Computed values

r2SCAN+rVV10, from the optical spectrum predicts that AgSrO2 (space group Cmcm) has an intraband plasma frequency of 3.40 eV.
HSE06 gives ScBi2O4Br (space group No. 123) a theoretical VBM–CBM gap of 2.58 eV.
HSE06 predicts that Tl2KF3 (space group No. 139) has a theoretical VBM–CBM gap of 3.65 eV.
r2SCAN+rVV10 predicts that BiZnSeBr3 (space group P3m1) has a ρ of 5.79 g/cm³, a decomposition energy (negative if stable) of 62 meV atom⁻¹ and a cohesive energy of 2.66 eV per atom.
linear response in PBEsol gives Pt2SrB2C (space group No. 139) a λ of 0.22.
PBEsol, from the optical spectrum gives Al3Ga2Au (space group No. 63) (wavelength: 300, thickness: 10) an intraband plasma frequency of 6.74 eV.
r2SCAN predicts that Bi2RbF7 (space group No. 63) (remark: without LO-TO splitting) has a highest Γ-point phonon frequency of 469 cm^-1.
optB88-vdW gives Hg2SCN (space group No. 12) a heat of formation of 0.23 eV per atom.
r2SCAN predicts that Rb6HgS4 (space group P63mc) has a high-frequency dielectric constant of 3.63.
r2SCAN gives BeMgSi (space group No. 194) a mean atomic volume of 15.5 Å³ per atom.
r2SCAN predicts that ZnCaB2 (space group No. 160) has a ρ of 3.92 g/cm³, a decomposition energy (negative if stable) of 443 meV atom⁻¹, a cohesive energy of 3.95 eV per atom and a density of states at the Fermi energy of 0.29 per eV per atom.
r2SCAN+rVV10 with independent particles and HSE06's gap, at long wavelengths gives GaBaGeH (space group No. 156) a long-wavelength birefringence in the independent-particle approximation of 0.701 and a static refractive index in the independent-particle approximation of 3.73.
r2SCAN predicts that LaPd2Sb2 (space group P4/nmm) has a magnetization M of 0.00 μ_B/atom.
r2SCAN+rVV10 predicts that Sn3Cd3Lu2 (space group No. 166) has a magnetization M of 0.00 μ_B/atom.
PBE predicts that magnesium nitride chloride (space group No. 166) has a mean atomic volume of 14.3 Å³ per atom.
r2SCAN predicts that CdBaOTe (space group No. 36) has a heat of formation of -1.71 eV per atom.